Calculated properties

According to r²SCAN, ScNiGe (Pnma) has a Sc 3d orbital occupancy per atom of 1.9, a centre of gravity of the occupied Sc 3d states with respect to the Fermi energy of -2.24 eV, a Ni 3d orbital occupancy per atom of 8.9, a centre of gravity of the occupied Ni 3d states with respect to the Fermi energy of -2.10 eV, a Ge 4s orbital occupancy per atom of 1.4 and a centre of gravity of the occupied Ge 4s states with respect to the Fermi energy of -9.25 eV. According to r²SCAN, Y<sub>2</sub>Pd<sub>5</sub>Sn<sub>2</sub> (P4/mmm) has a Sn 5p orbital occupancy per atom of 2.9 and a centre of gravity of the occupied Sn 5p states with respect to the Fermi energy of -3.21 eV. At the r²SCAN level, La<sub>4</sub>IrPt (C2/m) shows a La 5d orbital occupancy per atom of 2.1, a centre of gravity of the occupied La 5d states with respect to the Fermi energy of -1.95 eV, a La 4f orbital occupancy per atom of 0.2, a centre of gravity of the occupied La 4f states with respect to the Fermi energy of -2.32 eV, an Ir 5d orbital occupancy per atom of 7.9 and a centre of gravity of the occupied Ir 5d states with respect to the Fermi energy of -2.87 eV. At the r²SCAN level, Yb<sub>3</sub>Rh<sub>2</sub>H<sub>12</sub> (P-3m1) shows an Yb 5d orbital occupancy per atom of 1.5, a DOS-weighted average of E − E<sub>VBM</sub> over occupied Yb 5d states of -5.26 eV, an Yb 4f orbital occupancy per atom of 13.8, a DOS-weighted average of E − E<sub>VBM</sub> over occupied Yb 4f states of -0.10 eV, a Rh 4d orbital occupancy per atom of 8.2 and a DOS-weighted average of E − E<sub>VBM</sub> over occupied Rh 4d states of -4.60 eV. At the r²SCAN level, Mn2Pt9Sb (P4/mmm) shows a Mn 3d orbital occupancy per atom of 5.5, a centre of gravity of the occupied Mn 3d states with respect to the Fermi energy of -2.85 eV, a Pt 5d orbital occupancy per atom of 9.0, a centre of gravity of the occupied Pt 5d states with respect to the Fermi energy of -3.44 eV, a Sb 5s orbital occupancy per atom of 1.7 and a centre of gravity of the occupied Sb 5s states with respect to the Fermi energy of -10.07 eV. At the r²SCAN level, YRhO3 (Pnma) shows an Y 4d orbital occupancy per atom of 1.2, a DOS-weighted average of E − E<sub>VBM</sub> over occupied Y 4d states of -4.51 eV, a Rh 4d orbital occupancy per atom of 7.3, a DOS-weighted average of E − E<sub>VBM</sub> over occupied Rh 4d states of -2.71 eV, an O 2p orbital occupancy per atom of 4.9 and a DOS-weighted average of E − E<sub>VBM</sub> over occupied O 2p states of -4.11 eV. According to r²SCAN, NbRhGe (F-43m) has a Nb 4d orbital occupancy per atom of 4.0, a DOS-weighted average of E − E<sub>VBM</sub> over occupied Nb 4d states of -2.08 eV, a Rh 4d orbital occupancy per atom of 8.2, a DOS-weighted average of E − E<sub>VBM</sub> over occupied Rh 4d states of -3.09 eV, a Ge 4s orbital occupancy per atom of 1.4 and a DOS-weighted average of E − E<sub>VBM</sub> over occupied Ge 4s states of -8.67 eV. At the r²SCAN level, Ti<sub>3</sub>VIn<sub>2</sub>C<sub>2</sub> (P3m1) shows a Ti 3d orbital occupancy per atom of 2.8, a centre of gravity of the occupied Ti 3d states with respect to the Fermi energy of -2.38 eV, a V 3d orbital occupancy per atom of 3.8, a centre of gravity of the occupied V 3d states with respect to the Fermi energy of -2.31 eV, an In 5s orbital occupancy per atom of 1.2 and a centre of gravity of the occupied In 5s states with respect to the Fermi energy of -5.65 eV. According to r²SCAN, SrCuPu<sub>2</sub>N<sub>4</sub> (Cmcm) has a Cu 3d orbital occupancy per atom of 9.4, a centre of gravity of the occupied Cu 3d states with respect to the Fermi energy of -3.12 eV, a Pu 6d orbital occupancy per atom of 1.8, a centre of gravity of the occupied Pu 6d states with respect to the Fermi energy of -3.36 eV, a Pu 5f orbital occupancy per atom of 4.9 and a centre of gravity of the occupied Pu 5f states with respect to the Fermi energy of -1.51 eV. At the r²SCAN level, Ti4Zn5Ga2 (P2/m) shows a Ga 4p orbital occupancy per atom of 2.7 and a centre of gravity of the occupied Ga 4p states with respect to the Fermi energy of -3.59 eV. According to r²SCAN, Eu<sub>2</sub>Co<sub>12</sub>P<sub>7</sub> (P-6) has a Eu 5d orbital occupancy per atom of 2.4, a Eu 4f orbital occupancy per atom of 6.7, a centre of gravity of the occupied Eu 4f states with respect to the Fermi energy of -0.37 eV, a Co 3d orbital occupancy per atom of 7.9, a centre of gravity of the occupied Co 3d states with respect to the Fermi energy of -2.24 eV and a P 3p orbital occupancy per atom of 3.7. At the r²SCAN+rVV10 level, C6H7ClN2O2 (P-1) shows a N 2p orbital occupancy per atom of 3.6, a DOS-weighted average of E − E<sub>VBM</sub> over occupied N 2p states of -5.79 eV, a Cl 3p orbital occupancy per atom of 5.7 and a DOS-weighted average of E − E<sub>VBM</sub> over occupied Cl 3p states of -1.03 eV. According to r²SCAN+U, CdIn<sub>2</sub>NpCl<sub>8</sub> (P2/m) has a Cd 4d orbital occupancy per atom of 10, a DOS-weighted average of E − E<sub>VBM</sub> over occupied Cd 4d states of -7.88 eV, an In 5s orbital occupancy per atom of 1.9, a DOS-weighted average of E − E<sub>VBM</sub> over occupied In 5s states of -1.95 eV, an In 5p orbital occupancy per atom of 0.7 and a Np 6d orbital occupancy per atom of 2.1. At the r²SCAN level, Co<sub>2</sub>Rh<sub>3</sub>Ir<sub>4</sub> (C2/m) shows a Co 3d orbital occupancy per atom of 7.6, a centre of gravity of the occupied Co 3d states with respect to the Fermi energy of -2.95 eV, a Rh 4d orbital occupancy per atom of 8.2, a centre of gravity of the occupied Rh 4d states with respect to the Fermi energy of -3.23 eV, an Ir 5d orbital occupancy per atom of 7.9 and a centre of gravity of the occupied Ir 5d states with respect to the Fermi energy of -3.78 eV. At the r²SCAN level, double perovskite Ba<sub>2</sub>ErSbO<sub>6</sub> shows a Sb 5p orbital occupancy per atom of 1.1, a DOS-weighted average of E − E<sub>VBM</sub> over occupied Sb 5p states of -4.06 eV, an O 2p orbital occupancy per atom of 5.1 and a DOS-weighted average of E − E<sub>VBM</sub> over occupied O 2p states of -1.68 eV. According to r²SCAN, LaNiCuZn<sub>2</sub> (Imm2) has a Cu 3d orbital occupancy per atom of 9.8, a centre of gravity of the occupied Cu 3d states with respect to the Fermi energy of -3.08 eV, a Zn 3d orbital occupancy per atom of 10 and a centre of gravity of the occupied Zn 3d states with respect to the Fermi energy of -7.47 eV. At the r²SCAN+rVV10 level, AgBiGeTe<sub>3</sub> (P2<sub>1</sub>/m) shows an Ag 4d orbital occupancy per atom of 9.9, a centre of gravity of the occupied Ag 4d states with respect to the Fermi energy of -4.52 eV, a Bi 6s orbital occupancy per atom of 2.0, a centre of gravity of the occupied Bi 6s states with respect to the Fermi energy of -11.23 eV, a Bi 6p orbital occupancy per atom of 2.6 and a centre of gravity of the occupied Bi 6p states with respect to the Fermi energy of -3.60 eV. According to r²SCAN, V<sub>3</sub>CoRu<sub>2</sub> (P4/mmm) has a V 3d orbital occupancy per atom of 3.8, a centre of gravity of the occupied V 3d states with respect to the Fermi energy of -2.53 eV, a Co 3d orbital occupancy per atom of 7.7, a centre of gravity of the occupied Co 3d states with respect to the Fermi energy of -2.80 eV, a Ru 4d orbital occupancy per atom of 7.3 and a centre of gravity of the occupied Ru 4d states with respect to the Fermi energy of -3.53 eV. According to r²SCAN+rVV10, C<sub>2</sub>H<sub>10</sub>K<sub>4</sub>N<sub>2</sub>OPbSe<sub>4</sub> (P-1) has a C 2p orbital occupancy per atom of 2.9, a DOS-weighted average of E − E<sub>VBM</sub> over occupied C 2p states of -5.85 eV, an O 2p orbital occupancy per atom of 5.0, a DOS-weighted average of E − E<sub>VBM</sub> over occupied O 2p states of -4.80 eV, a N 2p orbital occupancy per atom of 4.1 and a DOS-weighted average of E − E<sub>VBM</sub> over occupied N 2p states of -5.03 eV. According to r²SCAN, La<sub>2</sub>Zn<sub>3</sub>InAl<sub>4</sub> (P-4m2) has a La 5d orbital occupancy per atom of 2.5, a centre of gravity of the occupied La 5d states with respect to the Fermi energy of -2.24 eV, a La 4f orbital occupancy per atom of 0.1, a centre of gravity of the occupied La 4f states with respect to the Fermi energy of -1.64 eV, a Zn 3d orbital occupancy per atom of 9.9 and a centre of gravity of the occupied Zn 3d states with respect to the Fermi energy of -7.75 eV. According to r²SCAN, Y<sub>2</sub>Ni<sub>4</sub>CuGa<sub>3</sub> (P-4m2) has a Ga 4s orbital occupancy per atom of 1.3, a centre of gravity of the occupied Ga 4s states with respect to the Fermi energy of -6.98 eV, a Ga 4p orbital occupancy per atom of 2.5 and a centre of gravity of the occupied Ga 4p states with respect to the Fermi energy of -3.01 eV. According to r²SCAN, Ba<sub>3</sub>Au<sub>2</sub>Al<sub>4</sub> (C2/m) has a Ba 5p orbital occupancy per atom of 6.0, a centre of gravity of the occupied Ba 5p states with respect to the Fermi energy of -13.90 eV, an Au 5d orbital occupancy per atom of 9.6, a centre of gravity of the occupied Au 5d states with respect to the Fermi energy of -5.11 eV, an Al 3p orbital occupancy per atom of 2.7 and a centre of gravity of the occupied Al 3p states with respect to the Fermi energy of -2.07 eV. According to r²SCAN, CaAu2Zn10 (Fmmm) has an Au 5d orbital occupancy per atom of 9.8, a centre of gravity of the occupied Au 5d states with respect to the Fermi energy of -5.34 eV, a Zn 3d orbital occupancy per atom of 10 and a centre of gravity of the occupied Zn 3d states with respect to the Fermi energy of -7.67 eV. At the r²SCAN level, Pt<sub>3</sub>BiSbSe<sub>2</sub> (C2/m) shows a Sb 5s orbital occupancy per atom of 1.8, a centre of gravity of the occupied Sb 5s states with respect to the Fermi energy of -9.81 eV, a Sb 5p orbital occupancy per atom of 3.0, a centre of gravity of the occupied Sb 5p states with respect to the Fermi energy of -4.41 eV, a Se 4p orbital occupancy per atom of 4.4 and a centre of gravity of the occupied Se 4p states with respect to the Fermi energy of -4.07 eV. According to r²SCAN+U+rVV10, Cs<sub>2</sub>CuMnBr<sub>6</sub> (P4/nmm) has a Cs 5p orbital occupancy per atom of 6.0, a DOS-weighted average of E − E<sub>VBM</sub> over occupied Cs 5p states of -7.09 eV, a Cu 3d orbital occupancy per atom of 9.5, a DOS-weighted average of E − E<sub>VBM</sub> over occupied Cu 3d states of -2.21 eV, a Mn 3d orbital occupancy per atom of 5.2 and a DOS-weighted average of E − E<sub>VBM</sub> over occupied Mn 3d states of -3.89 eV. According to r²SCAN, ScCoAl2 (Pnma) has a Sc 3d orbital occupancy per atom of 1.9, a centre of gravity of the occupied Sc 3d states with respect to the Fermi energy of -2.04 eV, a Co 3d orbital occupancy per atom of 8.1, a centre of gravity of the occupied Co 3d states with respect to the Fermi energy of -1.74 eV, an Al 3p orbital occupancy per atom of 2.4 and a centre of gravity of the occupied Al 3p states with respect to the Fermi energy of -3.23 eV. According to r²SCAN, ThCr2Si2-type BaRu<sub>2</sub>As<sub>2</sub> has a Ba 5p orbital occupancy per atom of 6.0, a centre of gravity of the occupied Ba 5p states with respect to the Fermi energy of -14.05 eV, a Ru 4d orbital occupancy per atom of 7.6, a centre of gravity of the occupied Ru 4d states with respect to the Fermi energy of -2.42 eV, an As 4s orbital occupancy per atom of 1.6 and a centre of gravity of the occupied As 4s states with respect to the Fermi energy of -11.69 eV. At the r²SCAN+rVV10 level, C<sub>15</sub>H<sub>8</sub>OCl<sub>4</sub> (P1) shows a Cl 3p orbital occupancy per atom of 5.0 and a DOS-weighted average of E − E<sub>VBM</sub> over occupied Cl 3p states of -3.53 eV. At the r²SCAN level, Fe<sub>6</sub>Rh<sub>3</sub>N (R-3m) shows a Fe 3d orbital occupancy per atom of 6.5, a centre of gravity of the occupied Fe 3d states with respect to the Fermi energy of -3.06 eV, a Rh 4d orbital occupancy per atom of 8.4, a centre of gravity of the occupied Rh 4d states with respect to the Fermi energy of -2.61 eV, a N 2p orbital occupancy per atom of 4.4 and a centre of gravity of the occupied N 2p states with respect to the Fermi energy of -6.35 eV. According to r²SCAN+rVV10, Tc<sub>2</sub>Br<sub>8</sub>F (P-1) has a Tc 4d orbital occupancy per atom of 5.2, a centre of gravity of the occupied Tc 4d states with respect to the Fermi energy of -3.16 eV, a Br 4p orbital occupancy per atom of 5.2, a centre of gravity of the occupied Br 4p states with respect to the Fermi energy of -2.29 eV, a F 2p orbital occupancy per atom of 5.6 and a centre of gravity of the occupied F 2p states with respect to the Fermi energy of -5.67 eV. At the r²SCAN level, TaVMo<sub>2</sub>B<sub>4</sub> (Amm2) shows a B 2p orbital occupancy per atom of 2.5 and a centre of gravity of the occupied B 2p states with respect to the Fermi energy of -5.16 eV. According to r²SCAN+U, AgNi2TeO6 (P1) has an Ag 4d orbital occupancy per atom of 9.5, a DOS-weighted average of E − E<sub>VBM</sub> over occupied Ag 4d states of -2.93 eV, a Ni 3d orbital occupancy per atom of 8.2, a DOS-weighted average of E − E<sub>VBM</sub> over occupied Ni 3d states of -3.11 eV, a Te 5s orbital occupancy per atom of 0.7 and a DOS-weighted average of E − E<sub>VBM</sub> over occupied Te 5s states of -10.37 eV.